First-principles data

formula, space group, case, theory, remark, result
W2CrTe4Se2, P3m1, spins alternating (0001) planes, BEEF-vdW, -, density of states within about 0.4 eV of the Fermi energy 0.376 states/eV per atom; maximum atom-resolved spin moment 2.484 Bohr magnetons
La4PtSe3, "Cmmm, #65", -, SCAN, doubtful: it includes the strain energy of another functional's geometry, E_form -2.0 eV atom⁻¹